Simulation summary

formula; system; theory; remark; result
low-cristobalite SiO2(101) with 4.9 single silanol groups per square nanometre; "reaction O-WCl4* + BH3 → O-WHCl3* + BH2Cl (ligand swap with a co-reactant; following O-H* + WCl5 → O-WCl4* + HCl; the grafted W is bonded to one O and one OH of the surface), periodic surface cell, 1.63 nm²"; rev-vdW-DF2//r²SCAN+rVV10; "not checked against measurements; a lower path may exist"; "activation barrier relative to the adsorbed state 0.81 eV; transition-state energy relative to the separated reactants -0.13 eV; reverse barrier (from the adsorbed state) 0.62 eV; overall reaction barrier, maximum energy rise from any state to a subsequent state, including product desorption 1.04 eV"
Ge(100)-2×1 with the dangling bond of every dimer atom saturated by one Br; etch step (*Ge)2(*GeBr)GeBr + H2O(g) + H2O(g) → (*Ge)2(*GeBr)Ge(OH) + HBr(g) + H2O(g) (H2O replacing Br, with a second H2O as the proton's relay), supercell cross-section 1.28 nm²; rev-vdW-DF2//r²SCAN+rVV10; "r2SCAN+rVV10 missed its lab check on barriers; the saddle may be that of another motion"; "activation barrier relative to the adsorbed reactants 1.03 eV; transition-state energy relative to the separated reactants 0.14 eV; energy barrier for the back reaction from the adsorbed product complex 0.13 eV; effective barrier (largest energy rise from an earlier to a later state along the pathway, including desorption) 1.63 eV"
Si(100)-2×1 with the dangling bond of every dimer atom saturated by one Cl; "etch step (*Si)2(*SiCl)CCl → the surface without it + CCl2(g) (CCl2 leaving, with its neighbour's Cl; C in place of the reacting Si atom), supercell cross-section 1.18 nm²"; r²SCAN+rVV10; "this method missed its lab check on barriers; a spin crossing wasn't calculated; for the first to leave a perfect terrace; the products lie above the transition state; the saddle covers only part of the step"; activation energy barrier 5.01 eV